BaPa₂S₆ (space group P3̄1m, trigonal)
functional: HSE06
theoretical Eg^dir: 2.90 eV
theoretical band gap in the presence of spin-orbit coupling: 2.76 eV
theoretical Eg^dir (with SOC): 2.82 eV